We ran vdW-DF3-opt2 on a Pt-on-Ta substitution in 1T-TaS$_{2}$ (1 out of 9) (remark: doubtful: it includes the strain energy of another functional's geometry) and found that its ΔE$_{sub}$ is 2.94 eV.

We ran vdW-DF3-opt2 on a Mg-on-Nb substitution (site 2 of 2) in orthorhombic NbIr [Pmma] (1 out of 12) (remark: doubtful: it includes the strain energy of another functional's geometry) and found that its ΔE$_{sub}$ is 0.76 eV.

When Cd substituting for Ga (site 4 of 6) in a sheet of Ga3SeS2 (1 in 18) is calculated with PBEsol, the ΔE$_{sub}$ is 1.39 eV.

When a Te-on-S substitution in triclinic GaPSSe$_{3}$ [P1] (1 out of 6) is calculated with MACE-MPA-0 (machine-learned potential), the ΔE$_{sub}$ is 0.58 eV.

When a Sb-on-Zn substitution in orthorhombic BeZnS$_{2}$ [Pna2$_{1}$] (1 out of 8) is calculated with MACE-MPA-0 (machine-learned potential), the ΔE$_{sub}$ is 3.04 eV.

We ran MS1 on a S-on-As substitution in trigonal In$_{3}$AlN$_{3}$As [P3m1] (1 out of 4) (remark: doubtful: it includes the strain energy of another functional's geometry) and found that its ΔE$_{sub}$ is -1.57 eV.

We ran PET-OMat-S (machine-learned potential) on a Sn-on-Ti substitution (site 1 of 2) in tetragonal HfTi$_{2}$NbN$_{4}$ [P4mm] (1 out of 8) and found that its ΔE$_{sub}$ is 6.40 eV.

We ran MACE-MPA-0 (machine-learned potential) on a Cl-on-Se substitution (site 2 of 4) in hexagonal ordered TaW$_{0.5}$Mo$_{0.5}$Se$_{4}$ [P$\bar{6}$m2] (1 out of 32) (remark: doubtful: it includes the strain energy of another functional's geometry) and found that its ΔE$_{sub}$ is 0.55 eV.

We ran r2SCAN+SOC on a Mg-on-Cu substitution in monoclinic Cu$_{2}$SnTe$_{3}$ [Cm] (1 out of 10) (remark: doubtful: it includes the strain energy of another functional's geometry) and found that its ΔE$_{sub}$ is -1.04 eV.

We ran PET-OMat-S+D3(BJ) (machine-learned potential) on Si substituting for N (6-fold site) in wurtsalt ZnZrN2 [P3m1] (1 in 18) and found that its ΔE$_{sub}$ is 4.08 eV.

We ran r²SCAN on Hg substituting for In in MgLa3Pt2AuIn2 [Amm2] (1 in 8) and found that its ΔE$_{sub}$ is 0.22 eV.

We ran PBEsol on a Ge-on-In substitution in cubic Y$_{6}$In$_{2}$N [Fm$\bar{3}$m] (1 out of 8) (remark: doubtful) and found that its ΔE$_{sub}$ is -0.04 eV.

When a Sn-on-Cu substitution (site 1 of 2) in orthorhombic Cu$_{3}$PS$_{4}$ [Pmn2$_{1}$] (1 out of 12) is calculated with mBEEF (remark: doubtful: it includes the strain energy of another functional's geometry), the ΔE$_{sub}$ is 2.37 eV.

When Ga substituting for Al (next to 2 Co, 2 Ni and 4 Pt) in CoPt3Ni2Al6 [C2/m] (1 in 12) is calculated with BEEF-vdW (remark: not the ground state; doubtful: it includes the strain energy of another functional's geometry), the ΔE$_{sub}$ is 0.86 eV.

We ran BEEF-vdW on an Ag-on-vanadium substitution in A15 V$_{3}$Pd (1 out of 24) (remark: doubtful: it includes the strain energy of another functional's geometry) and found that its ΔE$_{sub}$ is 1.10 eV.

When an Ag-on-In substitution in tetragonal Mg$_{5}$PdIn [P4/mmm] (1 out of 4) is calculated with r²SCAN, the ΔE$_{sub}$ is 0.39 eV.